Calculated properties

Ag (Fm-3m, no. 225), substitutional Be; RPBE on r2SCAN geometries (remark: not checked against measurements); solution energy (against bulk Be): 1.08 eV
Mo2C (Pbcn, no. 60), interstitial F atom, preferred site, F chemical potential from F2(g); RPBE on rescaled r2SCAN geometries (remark: not checked against measurements); solution energy (without zero-point energy): 1.12 eV; solution energy (with zero-point energy from r2SCAN): 1.14 eV